Computed values

## β-Ga2O3 (C2/m), N on O's site next to Si on Ga's site
DFT-r2SCAN results
association energy for (N(O)–Si(Ga)) (q = +2) formed from N(O) (q = +1) + Si(Ga) (q = +1) (energy released on pairing): -0.75 eV
association energy for (N(O)–Si(Ga)) (q = +1) formed from N(O) (q = 0) + Si(Ga) (q = +1) (energy released on pairing): -0.08 eV
association energy for (N(O)–Si(Ga)) (q = 0) formed from N(O) (q = -1) + Si(Ga) (q = +1) (energy released on pairing): 0.49 eV

## Ba2Nb2O7 (Cmc21), W on Nb's site, site 4a at 0 0.34 0.45
DD-RSH-CAM results
remark: further charges may be stable
(+1/0) charge transition level above the VBM: 4.64 eV
(+1/0) charge transition level below the CBM: 0.81 eV
(0/−1) charge transition level above the VBM: 4.74 eV
(0/−1) charge transition level below the CBM: 0.70 eV

## double perovskite Sr2CaWO6 (P21/c, No. 14), F(O), atomic position 4e: 0.27, 0.73, 0.45
r²SCAN with HSE06 band edges results
remark: further charges may be stable
(+1/0) charge transition level above the VBM: 3.74 eV
(+1/0) charge transition level below the CBM: 0.89 eV

## (110) MgZr2O5 surface (Cmcm, No. 63), terminated by 2 O, with O beneath, from the bulk band edges
DFT-r2SCAN results
E_vac − E_CBM: 2.1 eV

## YWN3 (C2/c, No. 15), V(Y), atomic position 4e: 0, 0.71, 0.25
DFT-HSE06 results
remark: further charges may be stable
(+3/+2) charge transition level above the VBM: 0.24 eV
(+3/+2) charge transition level below the CBM: 3.13 eV
(+2/+1) charge transition level above the VBM: 0.30 eV
(+2/+1) charge transition level below the CBM: 3.07 eV
(+1/−3) charge transition level above the VBM: 1.40 eV
(+1/−3) charge transition level below the CBM: 1.98 eV

## (10-11) TiMoC2 surface (R-3m, No. 166), terminated by half a plane of Ti, with C beneath
DFT-r2SCAN results
E_vac − E_F: 2.7 eV

## Sc3Se (Cmcm), (010) surface, ending in Se over 2 Sc
DFT-r2SCAN results
outward relaxation of surface Se atoms relative to the slab center: -0.25 Å

## (10-11) Y5Pt3 surface (P63/mcm, No. 193), YPt-terminated, with Y beneath
DFT-r2SCAN results
E_vac − E_F: 3.1 eV